H-terminated Si(110) except at the reaction site, reaction SiH4(g) → SiH3* + H* (dissociative adsorption) at two bonded surface atoms (bare Si and bare Si), periodic surface cell, 1.25 nm² | r2SCAN+rVV10 | length of the new Si-Si bond in the product: 2.36 Å | length of the new H-Si bond in the product: 1.50 Å